{"compound": "Cu", "space_group": "Fm-3m", "system": "(001) surface, 8.9 Å film", "method": "BLYP", "work function φ [eV]": 4.16, "experiment": "work function = 4.6 eV (single crystal, (001) face)"}
{"compound": "(100)-oriented tetragonal Cr2Tl surface", "space_group": "#139", "system": "6.1 Å thick layer", "method": "PBEsol", "remark": "doubtful", "work function φ [eV]": 4.38}
{"compound": "(0001)-oriented trigonal Co2Ru surface", "space_group": "#164", "system": "6.1 Å thick layer", "method": "LDA", "remark": "not the ground state", "work function φ [eV]": 5.29}
{"compound": "(010)-oriented monoclinic ordered CoSi0.25Ge0.75 surface", "space_group": "#8", "system": "3.6 Å thick layer", "method": "PBE", "work function φ [eV]": 4.47}
{"compound": "SSeTa", "system": "sheet", "method": "PBEsol", "work function φ [eV]": 4.90}
{"compound": "(111)-oriented cubic HgPt3 surface", "space_group": "#221", "system": "6.9 Å thick layer", "method": "r2SCAN", "work function φ [eV]": 5.16}
{"compound": "(11-20)-oriented trigonal CTaV surface", "space_group": "#156", "system": "4.5 Å thick layer", "method": "WC", "work function φ [eV]": 3.43}
{"compound": "CTi", "system": "(001) film, with a thickness of about 11 Å", "method": "PBEsol", "work function φ [eV]": 4.67}